First-principles data

Compound; Case; Functional; Remark; Ea from the adsorbed reactant [eV]
reaction Ru(chd)(CO)* → Ru(CO)* + chd* on Ru(0001); chd: 1,3-cyclohexadiene; r2SCAN+rVV10//rev-vdW-DF2; "the same calculation in rev-vdW-DF2 missed its lab check; close to its periodic image, so may depend on the cell's size; DFT didn't follow the whole path"; 0.84
BOH* → OH* + B* on Mo(111); -; r2SCAN+rVV10//rev-vdW-DF2; the same calculation in rev-vdW-DF2 missed its lab check; 0.60